{"formula": "hexagonal InN (P63mc) in which O substitutes for 2.78% of the N (dopant concentration 8.9×10²⁰ cm⁻³)", "case": "neutral dopants on a regular lattice, r2SCAN cell of the dopant-free crystal, SOC off", "xc": "r²SCAN", "remark": "not checked against measurements", "n/N_D": 1}
{"formula": "Y2O3(111) (bixbyite, clean surface)", "case": "O atom (bonded to Mo, and to Y of the surface) of intact adsorbed MoO2Cl2, coverage 0.52 × 10¹⁴ cm⁻²", "xc": "HSE06 ΔSCF on r2SCAN+rVV10 geometries", "remark": "not checked against measurements; partly dissociated, with a bond stretched by over 18%; at best metastable, as a reacted form is lower; less sure, as electrons probably drifted into a level that the hole pulls down", "ΔBE(O 1s) vs. O bonded to Mo in MoO2Cl2(g) [eV]": -2.47}
{"formula": "F at the Σ11 (332)[1-10] symmetric tilt grain boundary in fcc Cu", "case": "most stable site, one solute atom per 1.20 nm²", "xc": "r²SCAN", "solute-to-nearest-Cu distance for the F solute [Å]": 2.12, "Q_Bader(F solute) [e]": -0.76, "volume of the Voronoi polyhedron around the F solute [Å3]": 12.7}
{"formula": "unfunctionalized (0001) face of hexagonal La2O3", "case": "surface O atom (bonded to 4 La; 0.9 Å below the adsorbate-free surface's top heavy atom) beside reacted SiMe3Cl (split into C3H9Si (on O) and Cl (on La)), coverage 0.83 × 10¹⁴ cm⁻²", "xc": "r2SCAN ΔSCF on r2SCAN+rVV10 geometries", "remark": "its lab check passed, but had no case like this; the substrate's O line converged slowly; other products may be lower; a little less sure, as it converged slowly", "O 1s BE shift from the substrate signal [eV]": -0.09, "final-state component of the O 1s CLS (referenced to the substrate line) [eV]": 0.13}